Calculated properties

PBEsol+D3+SOC predicts that InAlPSb in R3m, #160 (at the lattice parameters of GaAlPSb) has an average DOS within approximately ±0.2 eV of the Fermi level of 0.114 states/eV per atom.
rVV10 predicts that CdSnSe2 in P4/mmm, #123 (at the lattice parameters of CdPbSe2) has an average DOS within approximately ±0.2 eV of the Fermi level of 0.205 states/eV per atom and a ⟨vF⟩ of 6.710 10⁵ m/s.
HSE06 predicts that Ta5Rh in P4/mmm (-1% biaxial strain in the (001) plane) has an average DOS within approximately ±0.2 eV of the Fermi level of 0.614 states/eV per atom, an E_strain of 3.020 meV per atom and a mean biaxial stress (tension positive) of -2.962 GPa.
LDA gives Ga3AlP2Sb2 in P3m1, #156 an average DOS within approximately ±0.2 eV of the Fermi level of 0.053 states/eV per atom.
PBEsol gives MgCo2Al3 in P4/mmm, #123 an average DOS within approximately ±0.2 eV of the Fermi level of 0.502 states/eV per atom, a polycrystalline shear modulus in the Voigt-Reuss-Hill approximation of 37.40 GPa, a VRH-averaged elastic modulus E of 100.8 GPa, an elastic stiffness constant C11 of 229.4 GPa, an elastic stiffness constant C12 of 51.12 GPa and an elastic stiffness constant C13 of 71.98 GPa.
WC predicts that MgTlO6Cl in P312 has an average DOS within approximately ±0.2 eV of the Fermi level of 0.500 states/eV per atom.
r²SCAN predicts that WMo2 in P4/mmm, #123 has an average DOS within approximately ±0.2 eV of the Fermi level of 0.487 states/eV per atom, an orientationally averaged unscreened plasma frequency of 7.630 eV, a free-carrier plasma energy in the ab plane of 7.640 eV, a Drude plasma energy ħω_p along the c axis of 7.609 eV, a (ρλ)_avg over directions of 7.229 10⁻¹⁶ Ω m² and a ρλ figure of merit for basal-plane transport of 7.298 10⁻¹⁶ Ω m².
SCAN+rVV10 gives LaOsSi3 in I4mm an average DOS within approximately ±0.2 eV of the Fermi level of 0.342 states/eV per atom.
PBEsol predicts that Mo4RuAlN2 in P-6m2, #187 (at the lattice parameters of Ti4RuAlN2) has an average DOS within approximately ±0.2 eV of the Fermi level of 0.839 states/eV per atom.
WC predicts that MgZr2Si in P4/mmm has an average DOS within approximately ±0.2 eV of the Fermi level of 0.888 states/eV per atom and a ⟨vF⟩ of 3.587 10⁵ m/s.
PBEsol predicts that Ta3RhPt2 in P4/mmm, #123 has an average DOS within approximately ±0.2 eV of the Fermi level of 0.631 states/eV per atom, a polycrystalline shear modulus in the Voigt-Reuss-Hill approximation of 117.0 GPa, a VRH-averaged elastic modulus E of 306.3 GPa, an elastic stiffness constant C11 of 480.6 GPa, an elastic stiffness constant C12 of 128.2 GPa and an elastic stiffness constant C13 of 182.9 GPa.
r2SCAN+SOC gives CdPdAu6 in I4/mmm (remark: doubtful) an average DOS within approximately ±0.2 eV of the Fermi level of 0.299 states/eV per atom.
MS-PBEl predicts that ordered Ta1.5Nb0.5W in P4/mmm, #123 has an average DOS within approximately ±0.2 eV of the Fermi level of 0.938 states/eV per atom.
HSE06 gives AuSn2 in R-3m, #166 an average DOS within approximately ±0.2 eV of the Fermi level of 0.381 states/eV per atom and a ⟨vF⟩ of 10.33 10⁵ m/s.
HSE06 predicts that HfIr in P4/mmm, #123 has an average DOS within approximately ±0.2 eV of the Fermi level of 0.550 states/eV per atom and a ⟨vF⟩ of 6.008 10⁵ m/s.
PBEsol+SOC gives Cd3Pd in I4/mmm, #139 an average DOS within approximately ±0.2 eV of the Fermi level of 0.310 states/eV per atom and a ⟨vF⟩ of 9.991 10⁵ m/s.
HSEsol+SOC gives AgYAl in P63/mmc, #194 an average DOS within approximately ±0.2 eV of the Fermi level of 0.533 states/eV per atom.
HLE17 gives VWS2Te2 in P-6m2, #187 an average DOS within approximately ±0.2 eV of the Fermi level of 0.563 states/eV per atom, a degree of spin polarisation around EF of 30.14 % and a maximum atom-resolved spin moment of 1.786 μB.
PBEsol gives BaCdIn3 in I-4m2, #119 (under uniaxial strain of +2% in the [100] direction, other dimensions fixed) an average DOS within approximately ±0.2 eV of the Fermi level of 0.351 states/eV per atom, an E_strain of 2.119 meV per atom and a uniaxial stress σ (positive in tension) of 1.104 GPa.
PBEsol predicts that Sr2PtZn in Amm2 has an average DOS within approximately ±0.2 eV of the Fermi level of 0.560 states/eV per atom, a ⟨vF⟩ of 4.576 10⁵ m/s, a polycrystalline shear modulus in the Voigt-Reuss-Hill approximation of 19.45 GPa, a VRH-averaged elastic modulus E of 49.87 GPa, an orientationally averaged unscreened plasma frequency of 3.797 eV and a (ρλ)_avg over directions of 19.32 10⁻¹⁶ Ω m².
r²SCAN predicts that Y2NiZn in P4/mmm has an average DOS within approximately ±0.2 eV of the Fermi level of 0.588 states/eV per atom and a ⟨vF⟩ of 4.893 10⁵ m/s.
LDA gives HfAu in Pmma an average DOS within approximately ±0.2 eV of the Fermi level of 1.018 states/eV per atom and a ⟨vF⟩ of 3.469 10⁵ m/s.
r²SCAN predicts that hR24-WB3 in R-3m, #166 has an average DOS within approximately ±0.2 eV of the Fermi level of 0.093 states/eV per atom.
r2SCAN+SOC gives HfTa2VC2 in Pm an average DOS within approximately ±0.2 eV of the Fermi level of 0.577 states/eV per atom.
PBEsol gives ZrHf2NbN4 in P4/mmm, #123 an average DOS within approximately ±0.2 eV of the Fermi level of 0.343 states/eV per atom, a polycrystalline shear modulus in the Voigt-Reuss-Hill approximation of 163.9 GPa, a VRH-averaged elastic modulus E of 413.2 GPa, an elastic stiffness constant C11 of 500.7 GPa, an elastic stiffness constant C12 of 261.3 GPa and an elastic stiffness constant C13 of 113.1 GPa.
LDA predicts that MgScIrCu in F-43m, #216 has an average DOS within approximately ±0.2 eV of the Fermi level of 0.538 states/eV per atom and a ⟨vF⟩ of 5.115 10⁵ m/s.
r2SCAN+rVV10 gives TiPt2Se4Te2 in P-3m1, #164 (uniaxial strain ε = -2% along [11-20]) an average DOS within approximately ±0.2 eV of the Fermi level of 0.293 states/eV per atom, a degree of spin polarisation around EF of 61.45 % and a maximum atom-resolved spin moment of 0.285 μB.
PBEsol gives InAl2NSb2 in Cm, #8 an average DOS within approximately ±0.2 eV of the Fermi level of 0.251 states/eV per atom.
TM gives AgGa3 in P4/mmm an average DOS within approximately ±0.2 eV of the Fermi level of 0.386 states/eV per atom and a ⟨vF⟩ of 12.48 10⁵ m/s.
HSE06 gives MgIrGa in I4mm (+2% biaxial strain in the (001) plane, other dimensions held) an average DOS within approximately ±0.2 eV of the Fermi level of 0.296 states/eV per atom, a ⟨vF⟩ of 3.322 10⁵ m/s, an E_strain of 12.85 meV per atom and a mean biaxial stress (tension positive) of 6.244 GPa.
WC predicts that PtZn2In in I-4m2, #119 has an average DOS within approximately ±0.2 eV of the Fermi level of 0.173 states/eV per atom and a ⟨vF⟩ of 11.09 10⁵ m/s.
HSE06 predicts that BaAuSi in Pmma, #51 (at the lattice parameters of SrAuSi) (remark: doubtful) has an average DOS within approximately ±0.2 eV of the Fermi level of 0.266 states/eV per atom.